Simulation summary

ωB97M-V//r²SCAN+rVV10 gives the etch step *TiF2 + HF(g) → *TiF2-F + H (on 1 O) (HF splitting its H-F bond) on fluorinated (110) surface of rutile TiO₂ carrying 5.2 F/nm² in terminal positions and 5.2 F/nm² in bridging positions (site with four Ti–O bonds (1.86, 1.90, 1.90, 2.02 Å) and two Ti–F bonds (1.97, 1.97 Å) on one Ti in the starting structure, 1.15 nm² per cell) (remark: not checked against measurements; other bonds change too; sensitive to the slab's thickness; the surface is metastable, as it has a lower form) a reaction energy ΔE for the same dissociation step (most stable product found relative to the isolated reactants, possibly bonded differently than in the equation) of -1.05 eV.